Li2YAlO4 in I-42m by r2SCAN meta-GGA → ρ 3.942 g/cm³, average nearest-neighbor distance 1.871 Å, unit-cell parameter a 5.043 Å, lattice parameter c 6.417 Å, ⟨d⟩ from the Y site to its 8 NNs 2.495 Å
Pb₂SiGe₅ in Cm by r2SCAN meta-GGA → ρ 6.281 g/cm³, average nearest-neighbor distance 2.513 Å, unit-cell parameter a 14.02 Å, unit-cell edge length b 4.208 Å, lattice parameter c 7.319 Å, conventional unit-cell parameter β 99.45 °
Ga₂Mo₃VC₂ in P3m1 by r2SCAN meta-GGA → ρ 8.114 g/cm³, average nearest-neighbor distance 2.242 Å, unit-cell parameter a 3.017 Å, lattice parameter c 13.04 Å, ⟨d⟩ from the V site to its 3 NNs 2.026 Å
SnNi₂Au₂Sb in I4mm by r2SCAN meta-GGA → ρ 11.85 g/cm³, average nearest-neighbor distance 2.667 Å, unit-cell parameter a 4.138 Å, lattice parameter c 12.30 Å, ⟨d⟩ from the Ni site to its 12 NNs 2.757 Å
Cs2BaSrF6 in Fm-3m by r2SCAN meta-GGA → ρ 4.246 g/cm³, average nearest-neighbor distance 2.612 Å, unit-cell parameter a 9.817 Å, Cs–neighbour distance averaged over the 12 closest atoms 3.472 Å
ZrSc₂CuO in P4/mmm by r2SCAN meta-GGA → ρ 5.314 g/cm³, average nearest-neighbor distance 2.338 Å, unit-cell parameter a 4.297 Å, lattice parameter c 4.412 Å, ⟨d⟩ from the Cu site to its 12 NNs 3.066 Å
KNa7Se4 in P-43m by DFT (PBEsol) → ρ 2.616 g/cm³, average nearest-neighbor distance 2.952 Å, unit-cell parameter a 6.893 Å, Na–neighbour distance averaged over the 4 closest atoms 2.972 Å, K–neighbour distance averaged over the 4 closest atoms 3.085 Å
ZnCu₃W₂ in P4/mmm by r2SCAN meta-GGA → ρ 13.02 g/cm³, average nearest-neighbor distance 2.620 Å, unit-cell parameter a 2.685 Å, ⟨d⟩ from the Cu site to its 12 NNs 2.658 Å